First-principles data

* ordered Ga0.25Al0.75P [P-43m, No. 215], W-on-Ga substitution (W_Ga), ordered alloy: r2SCAN with HSE06 band edges (remark: such peaks were too low in GaN) emission maximum assuming radiative hole capture by a center of charge 0 1.52 eV
* wz-AlN:Sr,Ge with 25% Sr and 25% Ge as percentages of all cation sites, stress-free, Al24Sr12Ge12N48 SQS supercell, one configuration, monodomain: r2SCAN+rVV10 (remark: not checked against measurements) piezoelectric coefficient e33 0.73 C/m2, piezoelectric coefficient e31 -0.35 C/m2, piezoelectric coefficient e15 -0.25 C/m2, e31,f -0.60 C/m2
* β-gallium(III) oxide [C2/m, No. 12], O–Si complex (O_i–Si_Ga), charge +1, at a 4-fold site of Ga and a 3-fold site of O, Cs symmetry, atom: the defect's Si, with 4 O as neighbours: DFT (r2SCAN) maximum eigenvalue of the atom's 3×3 on-site Hessian block (all other atoms frozen) 48.3 eV/Å², intermediate principal value of the onsite force-constant tensor Φii (all other atoms clamped) 47.2 eV/Å², on-site IFC (softest axis, other atoms fixed) 37.2 eV/Å²
* an extra Mg atom in amorphous Zn2SiO4, charge +2, Fermi level at mid-gap, mean over cells' lowest sites: DFT (r2SCAN) (remark: not checked against measurements; a learned potential made the glass) dissolution energy relative to bulk Mg -4.15 eV, solution energy relative to an isolated Mg atom -5.86 eV
* β-silicon nitride [P63/m, No. 176], Ti–C complex (Ti_Si–C_Si), N↑ − N↓ equivalent to 1 μB at q = -1 and 0 μB at q = -2, higher-lying local minimum at q = -1: HISS (remark: the spin is unsure; this method missed its lab check) E(2-/1-) - E_VBM 4.78 eV, E_CBM - E(2-/1-) 1.85 eV
* unsupported 8-cation-layer (011) slab cleaved from ferroelectric o-Hf0.5Zr0.5O2 (Pca21), 2 × (F⁻ adsorbate on the positive side, substitutional F at an O site on the negative side) per 37 Å² cell, Hf and Zr occupying alternate planes, polar along c: PBEsol on r2SCAN+rVV10 geometries (remark: not checked against measurements; includes the effect of the field from its faces' net charge; the bare film is only metastable; it may have no barrier to the lower form; only metastable) E(modified film + released H2O) − E(bare film + consumed HF), per pair of charges added to the faces -2.310 eV
* non-crystalline In–Ga–Zn oxide with [In]:[Ga]:[Zn] = 10:1:1, O atom (bonded to 3 In and 1 Ga; 3.68 Å from the defect) at an O vacancy (charge +2; the missing O was bonded to 2 In and 1 Zn; nearest metals Zn at 2.2 Å, In at 2.3 Å, In at 2.9 Å, Ga at 3.0 Å and In at 3.6 Å): DFT (r2SCAN) (remark: not checked against measurements; a learned potential made the glass; without the cell's charged background, about 0.2 eV higher per unit of positive charge; with the core hole its sign may differ) O 1s BE shift (initial state only) vs. mean O BE of the defect-free film -0.40 eV, initial-state ΔBE(O 1s) vs. the same atom without the defect 0.09 eV
* O interstitial defect in the vicinity of the orthorhombic Hf0.5Zr0.5O2(100)/a-SiO2 interface, 0.2 Å into the orthorhombic Hf0.5Zr0.5O2 from interface 1, bonded to 1 Hf + 2 Zr at charge +1, bonded to 1 Hf + 2 Zr at charge -2: DFT (r2SCAN) (remark: one site in one model; a metastable level in HSE06; the defect moves or rebonds away from this site; the same calculation in HSE06 missed its lab check) ε(0/-1) − E_VBM (orthorhombic Hf0.5Zr0.5O2) 1.77 eV, ε(-1/-2) − E_VBM (orthorhombic Hf0.5Zr0.5O2) 0.51 eV
* cubic indium phosphide [F-43m, No. 216], vacancy–Se complex (V_In–Se_P), charge -1, spin 1/2, about Cs symmetry, nucleus: In with 4 P at 2.53 to 2.60 Å, 6.39 Å from the atom with the most spin, mean of 2 alike: hybrid DFT (HSE06) (remark: the isotropic part lacks core polarization) smallest-magnitude principal value of the ¹¹⁵In hyperfine tensor 25.4 MHz, ¹¹⁵In A-tensor principal component (middle in magnitude) 25.8 MHz, ¹¹⁵In hyperfine A-tensor eigenvalue with the largest absolute value 35.7 MHz
* a single Ni adatom at a close-packed step of Ta(110): r2SCAN+rVV10 (remark: the program warned about an electronic state; the slab's magnetism may be an artefact) total-energy difference, adatom at the base of the step minus adatom on the terrace -0.526 eV
* c-indium(III) oxide, B-on-In substitution (B_In), In site of C2 symmetry, charge state +3, 1 unpaired electrons, B displaced off the site, carrier scattering excluded, 1×10^20 cm^-3 defects: PBEsol (partly with r2SCAN force constants) + T-matrix and Boltzmann transport (remark: the same calculation in r2SCAN missed its lab check on dopants that give free carriers; the defect's scattering is probably a little low; leaves out scattering by the defect's spin or reorientation; rough, as an atom is too loosely held to be harmonic) reduction in lattice thermal conductivity at room temperature 33 %, defect contribution to the thermal resistivity at room temperature 38 m K/kW
* Pt(MeCp)Me3 adsorbed on bare RuAl(110), coverage 1.00 × 10¹⁴ cm⁻², molecular state: r2SCAN+rVV10 (remark: this method missed its lab check; partly dissociated, with a bond stretched by over 18%; at best metastable, as a reacted form is lower in r2SCAN+rVV10) adsorbate binding energy Eb (more negative = stronger binding) -2.79 eV